Calculated properties

r²SCAN+rVV10 run on MnTi2Te6 (space group P-3m1) finished: volume per atom = 27.2 Å³/atom
r2SCAN meta-GGA run on V₂Ru₅Si (space group Pbam) finished: volume per atom = 13.1 Å³/atom
r2SCAN meta-GGA run on Ca₃RhIn (space group Fmmm) finished: volume per atom = 27.0 Å³/atom
r2SCAN meta-GGA run on Cs₃F₅ (space group Fdd2) finished: volume per atom = 22.9 Å³/atom
r2SCAN meta-GGA run on Sc₃Zn₂Ga₄ (space group C2/m) finished: volume per atom = 17.3 Å³/atom
r2SCAN meta-GGA run on MoFe3 (space group Pm-3n) finished: volume per atom = 12.7 Å³/atom
r2SCAN meta-GGA run on Ir2Zn5Ga (space group Immm) finished: volume per atom = 15.6 Å³/atom
r2SCAN meta-GGA run on Ca₉CdO₁₀ (space group C2/m) finished: volume per atom = 13.7 Å³/atom
r2SCAN meta-GGA run on Sc₆AuBi₂ (space group P6̄2m) finished: volume per atom = 23.9 Å³/atom
r2SCAN meta-GGA run on NaBrF₆ (space group R3̄) finished: volume per atom = 14.5 Å³/atom
r²SCAN+rVV10 run on BaYbAsBr (space group R3m) finished: volume per atom = 31.4 Å³/atom
r²SCAN+rVV10 run on InSn₃Bi (space group P2₁/m) finished: volume per atom = 28.8 Å³/atom
r2SCAN meta-GGA run on CaRhGe (space group P21/c) finished: volume per atom = 19.9 Å³/atom
r²SCAN+rVV10 run on La₆IrP₂S₃ (space group C2/m) finished: volume per atom = 26.4 Å³/atom
r2SCAN meta-GGA run on rhombohedral Y2Fe17 (space group R-3m) finished: volume per atom = 13.8 Å³/atom
r²SCAN+rVV10 run on CsHoIn₂Br₆ (space group R3) finished: volume per atom = 37.7 Å³/atom